Calculated properties

Compound  Case  Functional  Remark  Result
bare InAs(110) surface  surface In atom (bonded to 3 As, and to O of the adsorbate; 0.6 Å below the adsorbate-free surface's top heavy atom; one of 2 alike) beside the adsorbed product of the step MoO2Cl2 → MoO2Cl* + Cl*, surface coverage 0.64 nm⁻²  r2SCAN ΔSCF on r2SCAN+rVV10 geometries  its lab check passed, but had no case like this; the product may have lower forms  ΔE<sub>B</sub>(In 3d5/2) relative to the substrate line 0.09 eV; In 3d5/2 XPS shift due to initial-state effects, measured from the substrate's own peak -0.12 eV; In 3d5/2 XPS shift due to final-state effects, measured from the substrate's own peak 0.21 eV
uncovered (111) face of In<sub>2</sub>O<sub>3</sub> in its bixbyite form  surface In atom (bonded to 5 O, and to O of the adsorbate; 0.8 Å below the adsorbate-free surface's top heavy atom; one of 2 alike) beside intact adsorbed HCOOH, surface coverage 0.56 nm⁻²  PBEsol ΔSCF on r2SCAN+rVV10 geometries  at best metastable, as a reacted form is lower; a bond of the surface opens  ΔE<sub>B</sub>(In 3d5/2) relative to the substrate line -0.22 eV
bare InP(110) surface  surface In atom (bonded to 3 P, and to O of the adsorbate; 0.4 Å below the adsorbate-free surface's top heavy atom) beside intact adsorbed RuO4, surface coverage 0.68 nm⁻²  HSE06 ΔSCF on r2SCAN+rVV10 geometries  its lab check passed, but had no case like this; partly dissociated, with a bond stretched by over 18%; at best metastable, as a reacted form is lower  ΔE<sub>B</sub>(In 3d5/2) relative to the substrate line -0.18 eV
hydroxylated rutile SnO2(110), with 4.7 terminal OH and 4.7 bridging OH per nm²  In atom (in C2H6In; bonded to 2 C, and to 2 O of the surface) of the adsorbed product of the step O-H* + InMe3 → O-InMe2* + CH4, coverage 0.78 per nm²  r2SCAN ΔSCF on r2SCAN+rVV10 geometries  not checked against measurements; the product may have lower forms  ΔCEBE(In 3d5/2) relative to In bonded to 3 C in gas-phase InMe3 -0.63 eV; ΔBE_initial(In 3d5/2) vs. In bonded to 3 C in gaseous InMe3 0.44 eV; ΔBE_FS of In 3d5/2 relative to In bonded to 3 C in gaseous TMIn -1.07 eV
clean α-Al<sub>2</sub>O<sub>3</sub>(0001)  In atom (bonded to 3 Cl, and to 3 O of the surface) of intact adsorbed InCl3, surface coverage 0.73 nm⁻²  PBEsol ΔSCF on r2SCAN+rVV10 geometries  not checked against measurements  In 3d5/2 binding energy shift relative to In bonded to 3 Cl in gas-phase InCl<sub>3</sub> -2.13 eV
Ru(0001) fully covered with fcc-site H  In atom (bonded to 3 Cl, and to Ru of the surface) of intact adsorbed InCl3, surface coverage 0.99 nm⁻²  r2SCAN ΔSCF on r2SCAN+rVV10 geometries  not checked against measurements  In 3d5/2 BE shift from In with 3 bonded Cl neighbors in InCl<sub>3</sub> vapor (WF of the adsorbate-free surface added) -4.18 eV; In 3d5/2 binding-energy shift excluding final-state relaxation, with the pre-adsorption surface work function added (reference: In bonded to 3 Cl in gas-phase InCl<sub>3</sub>) -1.64 eV; final-state (FS) term of the In 3d5/2 CLS (ref. In bound to 3 Cl in InCl<sub>3</sub> gas, adsorbate-free surface WF added) -2.54 eV